tetragonal niobium oxyphosphate, at a temperature of 300 K; r2SCAN; phonon frequency at 50% of cumulative κ_lat (grain size 100 nm) 121 cm⁻¹; phonon frequency at 90% of cumulative κ_lat (grain size 100 nm) 414 cm⁻¹
Ba₂HfZrO₆ in Fm-3m, cubic, at a temperature of 600 K; r2SCAN; phonon frequency at 50% of cumulative κ_lat (grain size 100 nm) 129 cm⁻¹; phonon frequency at 90% of cumulative κ_lat (grain size 100 nm) 319 cm⁻¹
Nb2O5 in P21/m, at 600 K; r²SCAN+rVV10; phonon frequency at 50% of cumulative κ_lat (grain size 100 nm) 99 cm⁻¹; phonon frequency at 90% of cumulative κ_lat (grain size 100 nm) 615 cm⁻¹
scheelite-type lanthanum arsenate, at a temperature of 600 K; r2SCAN; phonon frequency at 50% of cumulative κ_lat (grain size 100 nm) 79 cm⁻¹; phonon frequency at 90% of cumulative κ_lat (grain size 100 nm) 243 cm⁻¹
strontium arsenide in Pnma, orthorhombic, at a temperature of 600 K; r²SCAN+rVV10; phonon frequency at 50% of cumulative κ_lat (grain size 100 nm) 48 cm⁻¹; phonon frequency at 90% of cumulative κ_lat (grain size 100 nm) 119 cm⁻¹
langasite-type La₃Ga₅ZrO₁₄, at a temperature of 600 K; r2SCAN; phonon frequency at 50% of cumulative κ_lat (grain size 100 nm) 63 cm⁻¹; phonon frequency at 90% of cumulative κ_lat (grain size 100 nm) 423 cm⁻¹
Sn5O6 in P21/c, at 300 K; r²SCAN+rVV10; phonon frequency at 50% of cumulative κ_lat (grain size 100 nm) 54 cm⁻¹; phonon frequency at 90% of cumulative κ_lat (grain size 100 nm) 189 cm⁻¹
UVO₅ in Pbcm, orthorhombic, at a temperature of 600 K; r²SCAN+U; phonon frequency at 50% of cumulative κ_lat (grain size 100 nm) 80 cm⁻¹; phonon frequency at 90% of cumulative κ_lat (grain size 100 nm) 361 cm⁻¹